At the r²SCAN level, Zr2Pt2SnGe [#6] shows an effective mass of electrons of 0.97 m0.
According to r2SCAN+rVV10, RbPuTeBr2 [#63] has a cell volume per atom of 37.2 Å^3/atom.
According to r²SCAN, Eu3Sc2O7 [#36] has a μ_0M_s of 0.45 T and a spin polarization at the Fermi level of 16 %.
At the r2SCAN+U level, Sr16V12O39 [#1] shows a net magnetization of 0.03 Bohr magnetons per atom.
At the r2SCAN with spin–orbit coupling level, BiZnF5 [#15] shows a r2SCAN gap with SOC of 3.66 eV.
At the r²SCAN level, TaCoRhZn [F-43m] shows a ΔE_f of -0.41 eV/atom.
At the r²SCAN level, Na2Ga2Te3S [C2] shows a r2SCAN band gap before spin-orbit correction of 2.27 eV.
At the r2SCAN+rVV10 level, C16H14N2O4Zn [#2] shows an average Bader volume of N of 13.6 Å3, an average Bader volume of H of 6.2 Å3, an average Bader volume of Zn of 9.7 Å3, an average Bader volume of C of 9.9 Å3 and an average Bader volume of O of 17.1 Å3.
At the r2SCAN+U level, MnSnF6 [R-3] shows a rate of change of the band gap with pressure of -24.2 meV/GPa, a calculated volumetric deformation potential of the energy gap of 0.30 eV, a calculated direct-gap volume deformation potential a_V of 0.30 eV, a d ln M/d ln V of -0.01 and a bulk modulus of 12.5 GPa.
At the r2SCAN+rVV10 level, La5Sn2N2 [#123] shows a ΔE_f of -1.19 eV/atom.
According to r²SCAN, LaInAl [#71] has a ⟨ε_2^inter⟩ (800–2500 nm) of 17.
At the r2SCAN+U level, RbNaNpCl6 [#163] shows a net magnetization of 0.33 Bohr magnetons per atom.